first intermediate in the aqueous cleavage of the Ge-O bond of Ge(OH)3-OGe(OH)3 (a cluster model of GeO2) by HF2⁻ with NH4⁺, 3 further explicit waters, etchant at 1 mol/L, its parts already together, associative path; at this point: adduct by ωB97M-V/SMD//B3LYP-D4 → Ge-O Wiberg bond order (bond to the leaving group) 0.48, intrinsic atomic orbital charge on the central Ge 1.77 e, intrinsic atomic orbital charge on the leaving O -0.89 e, Ge-F Wiberg bond order (new bond) 0.49
first transition state in the aqueous cleavage of the Ge-O bond of Ge(OH)3-OSiH3 (a cluster model of SiGe's oxide) by F⁻, 3 further explicit waters, etchant at 1 mol/L, associative path; at this point: Ge-F forms by ωB97M-V/SMD//B3LYP-D4 → Ge-O Wiberg bond order (bond to the leaving group) 0.68, intrinsic atomic orbital charge on the central Ge 1.74 e, intrinsic atomic orbital charge on the leaving O -1.00 e, Ge-F Wiberg bond order (forming bond) 0.15
sixth transition state in the aqueous cleavage of the Ge-O bond of Ge(OH)2F-OGe(OH)3 (a cluster model of GeO2) by HF, 3 further explicit waters, etchant at 1 mol/L, associative path; at this point: Ge-O breaks by ωB97M-V/SMD//B3LYP-D4 → Ge-O Wiberg bond order (bond to the leaving group) 0.09, intrinsic atomic orbital charge on the central Ge 1.81 e, intrinsic atomic orbital charge on the leaving O -0.83 e
first intermediate in HCl-induced Ge–O bond rupture in water for a Ge(OH)$_3$–OGe(OH)$_3$ cluster representing GeO$_2$, 3 further explicit waters, etchant at 1 mol/L, its parts already together, associative path; at this point: adduct by ωB97M-V/SMD//B3LYP-D4 → Ge-O Wiberg bond order (bond to the leaving group) 0.56, intrinsic atomic orbital charge on the central Ge 1.62 e, intrinsic atomic orbital charge on the leaving O -0.92 e, Ge-Cl Wiberg bond order (new bond) 0.51
the intermediate in the aqueous cleavage of the Ge-O bond of Ge(OH)3-OSi(OH)3 (a cluster model of SiGe's oxide) by F⁻, 3 further explicit waters, etchant at 1 mol/L, associative path; at this point: adduct by ωB97M-V/SMD//B3LYP-D4 → Ge-O Wiberg bond order (bond to the leaving group) 0.59, intrinsic atomic orbital charge on the central Ge 1.76 e, intrinsic atomic orbital charge on the leaving O -1.02 e, Ge-F Wiberg bond order (new bond) 0.46
intermediate in the aqueous cleavage of the Ge-O bond of Ge(OH)3-OSiH3 (a cluster model of SiGe's oxide) by water (helped by NH3), 3 further explicit waters, etchant at 1 mol/L, associative path; at this point: adduct by ωB97M-V/SMD//B3LYP-D4 → Ge-O Wiberg bond order (bond to the leaving group) 0.53, intrinsic atomic orbital charge on the central Ge 1.71 e, intrinsic atomic orbital charge on the leaving O -0.99 e
the second transition state in the aqueous cleavage of the Ge-O bond of Ge(OH)2F-OGe(OH)3 (a cluster model of GeO2) by HF2⁻, 3 further explicit waters, etchant at 1 mol/L, associative path; at this point: Ge-F forms and H transfer by ωB97M-V/SMD//B3LYP-D4 → Ge-O Wiberg bond order (bond to the leaving group) 0.62, intrinsic atomic orbital charge on the central Ge 1.77 e, intrinsic atomic orbital charge on the leaving O -0.92 e, Ge-F Wiberg bond order (forming bond) 0.10
the second intermediate in the aqueous cleavage of the Ge-O bond of Ge(OH)3-OSiH3 (a cluster model of SiGe's oxide) by water, 3 further explicit waters, in pure water, associative path; at this point: adduct by ωB97M-V/SMD//B3LYP-D4 → Ge-O Wiberg bond order (bond to the leaving group) 0.57, intrinsic atomic orbital charge on the central Ge 1.72 e, intrinsic atomic orbital charge on the leaving O -1.02 e
second transition state for hydrolysis of the Ge–O bond in the GeO$_2$ cluster model Ge(OH)$_3$-OGeH$_3$ in water, 3 further explicit waters, in pure water, associative path; at this point: 2 H transfers by ωB97M-V/SMD//B3LYP-D4 → Ge-O Wiberg bond order (bond to the leaving group) 0.68, intrinsic atomic orbital charge on the central Ge 1.71 e, intrinsic atomic orbital charge on the leaving O -0.93 e
the fifth intermediate in the aqueous cleavage of the Ge-O bond of Ge(OH)F2-OGe(OH)3 (a cluster model of GeO2) by OH⁻, 3 further explicit waters, etchant at 1 mol/L, associative path; at this point: adduct by ωB97M-V/SMD//B3LYP-D4 → Ge-O Wiberg bond order (bond to the leaving group) 0.27, intrinsic atomic orbital charge on the central Ge 1.76 e, intrinsic atomic orbital charge on the leaving O -0.81 e
GeCl$_2$(OH)-OGeH$_3$ (solvent: water), pre-attack state, target bond denoted by the dash by ωB97M-V/SMD//B3LYP-D4 → Ge-O Wiberg bond order (bond to the leaving group) 0.85, intrinsic atomic orbital charge on the central Ge 1.45 e, intrinsic atomic orbital charge on the leaving O -0.92 e, HOMO energy -11.088 eV, LUMO energy (may be a diffuse state) 0.203 eV
the fourth intermediate in the aqueous cleavage of the Ge-O bond of GeF3-OSiH3 (a cluster model of SiGe's oxide) by HF, 3 further explicit waters, etchant at 1 mol/L, associative path; at this point: adduct by ωB97M-V/SMD//B3LYP-D4 → Ge-O Wiberg bond order (bond to the leaving group) 0.34, intrinsic atomic orbital charge on the central Ge 1.86 e, intrinsic atomic orbital charge on the leaving O -0.80 e